PBEsol run on OsGa₂ (#70) finished: energy of formation = -0.21 eV/atom
SevenNet-0 (machine-learned potential) run on ordered K₀.₂₅Rb₀.₇₅I (#65) finished: energy of formation = -1.63 eV/atom
PBEsol run on Ni₈Zn (#139) finished: energy of formation = -0.05 eV/atom
r2SCAN+D3(BJ) run on SnPt₄S₁₀ (#12) finished: energy of formation = -0.53 eV/atom
PET-MAD-S 1.6 (machine-learned potential) run on Ba₂IrRhAs₂F₂ (#115) finished: energy of formation = -2.12 eV/atom
HSE06 run on Ir7Zn (Fm-3m) (remark: doubtful: it includes the strain energy of another functional's geometry) finished: energy of formation = -0.06 eV/atom
PBEsol run on Hf2Ni3CuGa2 (P3m1) finished: energy of formation = -0.56 eV/atom
LDA run on CrIr (#123) (remark: doubtful: it includes the strain energy of another functional's geometry) finished: energy of formation = -0.16 eV/atom
PET-OMAD-S (machine-learned potential) run on BaCaLi₂Bi₄ (#74) finished: energy of formation = -0.58 eV/atom
OFR2 run on V₃Fe (#223) finished: energy of formation = -0.17 eV/atom
MS2 run on Ca₂AlBiO₆ (#87) (remark: doubtful: it includes the strain energy of another functional's geometry) finished: energy of formation = -2.42 eV/atom
HSE06 run on MoCo₃NiSi₇ (#25) (remark: doubtful: it includes the strain energy of another functional's geometry) finished: energy of formation = -0.27 eV/atom
r2SCAN run on Mn₅Ni (#47) (remark: doubtful: a missing or small moment may come from starting with too little spin, or none) finished: energy of formation = 0.49 eV/atom
PBEsol run on CoNi5S8 (F-43m) finished: energy of formation = -0.48 eV/atom
r2SCAN run on Ge₃Si₂C (#156) finished: energy of formation = 0.40 eV/atom
r2SCAN run on BaSrRu₂O₆ (#44) finished: energy of formation = -2.06 eV/atom